Calculated properties

Pd2Ag2Al (I4/mmm)
functional: r2SCAN meta-GGA
bulk resistivity at room temperature: 3.8 uOhm cm

titanium niobium tungsten nitride TiNbW₂N₄ (Amm2)
functional: DFT (PBEsol)
bulk resistivity at room temperature: 23.2 uOhm cm

fcc Ir (Fm-3m), +1.6% biaxial strain in the (111) plane
functional: r2SCAN meta-GGA
bulk resistivity at room temperature: 5.5 uOhm cm
expt.: unstrained Ir (fcc, Fm-3m): resistivity = 4.9 μΩ cm

MgHfPtZn intermetallic (F4̄3m)
functional: r2SCAN meta-GGA
bulk resistivity at room temperature: 42.1 uOhm cm

niobium tungsten boride NbWB (Cmcm)
functional: r2SCAN meta-GGA
bulk resistivity at room temperature: 13.3 uOhm cm

La3SeS2 (P-3m1)
functional: r2SCAN meta-GGA
bulk resistivity at room temperature: 25.3 uOhm cm

YTiHfIr₂ intermetallic (I4̄m2), on the lattice of YTiNbIr2
functional: r2SCAN meta-GGA
bulk resistivity at room temperature: 43.7 uOhm cm

SrMgZn₅ intermetallic (I4̄m2)
functional: DFT (PBEsol)
bulk resistivity at room temperature: 18.7 uOhm cm

zirconium nitride Zr₂N (P3̄1m)
functional: r2SCAN meta-GGA
bulk resistivity at room temperature: 124.3 uOhm cm

zirconium niobium nitride Zr₅NbN₆ (P6̄m2)
functional: DFT (PBEsol)
bulk resistivity at room temperature: 31.2 uOhm cm

barium palladium rhodium germanide BaPdRhGe₂ (I4̄m2)
functional: DFT (PBEsol)
bulk resistivity at room temperature: 43.4 uOhm cm

Cl1 La2 O1 (R3̄m)
functional: DFT (PBEsol)
bulk resistivity at room temperature: 23.6 uOhm cm